DFT results

[r2SCAN meta-GGA] ordered Ga0.5Al1.5O3 [#146], neutral Li_i, 40-atom cell, μ_i = μ_i(pure element): defect formation energy = 2.76 eV
[r²SCAN+rVV10] 3R-MoTe2, neutral Vac_Mo, Mo-rich case, periodic cell with 36 atoms: defect formation energy = 3.76 eV
[r2SCAN meta-GGA] CWZr [#156], neutral Vac_W, 27-atom cell, μ_i = μ_i(pure element): defect formation energy = 3.75 eV
[DFT-LDA] N2SnZn [#187], neutral O_i, 32-atom cell, μ_i = μ_i(pure element) (remark: doubtful: it includes the strain energy of another functional's geometry): defect formation energy = -1.41 eV
[r²SCAN+rVV10] Mo3WS8 [Imm2], neutral Mo interstitial, 24-atom cell, from the pure elements (remark: doubtful: it includes the strain energy of another functional's geometry): defect formation energy = 2.44 eV
[MACE-MPA-0 (machine-learned potential)] InTe5Tl [#82], neutral Vac_Te (4-fold site), 28-atom cell, μ_i = μ_i(pure element): defect formation energy = 1.06 eV
[MACE-MPA-0 (machine-learned potential)] HfZrTi2O8 [Pm], neutral O vacancy (site 5 of 8), 24-atom cell, from the pure elements (remark: doubtful): defect formation energy = 5.04 eV
[DFT (PBEsol)] CaNb2O8Zr [#5], neutral Vac_O (site 1 of 4), 24-atom cell, μ_i = μ_i(pure element) (remark: doubtful: it includes the strain energy of another functional's geometry): defect formation energy = 5.66 eV
[DFT (PBEsol)] SnSiO4 [Cmmm], neutral Sn-on-Si antisite, 24-atom cell, from the pure elements (remark: doubtful): defect formation energy = 3.11 eV
[DFT-LDA] ordered HfGe0.5Si0.5O4 [#82], neutral Vac_O (next to 1 Ge), 24-atom cell, μ_i = μ_i(pure element) (remark: doubtful: it includes the strain energy of another functional's geometry): defect formation energy = 4.47 eV
[r2SCAN meta-GGA] ordered PbSe0.5Te0.5 [#99], neutral Vac_Pb (next to 4 Se and 2 Te), 32-atom cell, μ_i = μ_i(pure element): defect formation energy = 2.46 eV
[PBE+D3] SSb2Te2 [#156], neutral Vac_Te (site 2 of 6), 45-atom cell, μ_i = μ_i(pure element) (remark: doubtful: it includes the strain energy of another functional's geometry): defect formation energy = 1.38 eV